DFT results

Q: What does r2SCAN+rVV10 give for the H interstitial near the amorphous HfO2/monolayer WS2 interface (0.4 Å into the monolayer WS2 from interface 2, bonded to 1 O at charge +1, bonded to 1 Hf at charge -1) (remark: one site in one model; a metastable level in HSE06; the same calculation in HSE06 missed its lab check)?
A: The 0/-1 transition energy above the valence-band top of single-layer WS2 is 0.62 eV.